| compound | space group | case | functional | remark | formation energy change ΔE_form of the defect in charge state 0 for a -1.5% hydrostatic change in cell volume [meV] | formation energy change ΔE_form of the defect in charge state 0 for a +1.5% hydrostatic change in cell volume [meV] | change in defect formation energy at -2% biaxial strain in the (001) plane for charge state 0 [meV] | change in defect formation energy at +2% biaxial strain in the (001) plane for charge state 0 [meV] | strain-induced shift in formation energy for charge state q = 0, uniaxial stress along [100], ε = -1% [meV] | strain-induced shift in formation energy for charge state q = 0, uniaxial stress along [100], ε = +1% [meV] |
|---|---|---|---|---|---|---|---|---|---|---|
| ZnGaInO4 | P2/m, #10 | substitutional N impurity at the O site adjacent to a H interstitial, cation-ordered cell, minimum-energy defect configuration for every charge state | HSE | not checked against measurements | 78 | -76 | 14 | 28 | -2 | 3 |